r²SCAN+U predicts that SrNi3(CO3)4 (space group R32) has a VBM offset between the two spin channels of 0.21 eV and an energy separation between the spin-up and spin-down conduction band minima of 0.15 eV.

HSE predicts that Ca2BiAs2 (space group P4/mbm) has a calculated electronic band gap of 0.00 eV.

r²SCAN predicts that SmSnF7 (space group P21/c) has a volume per atom of 15.2 Å3/atom.

r²SCAN predicts that K2Zn(SO4)2·6H2O (space group P21/c) has a S 3p orbital occupancy per atom of 1.2, a S 3p-band center vs. VBM (occupied states) of -5.60 eV, an O 2p orbital occupancy per atom of 5.0 and an O 2p-band center vs. VBM (occupied states) of -2.98 eV.